DFT results

* SiSe2(110) surface (space group I-42d, no. 122), 6.3 Å thick: HSE06@PBE electron affinity (EA) 4.02 eV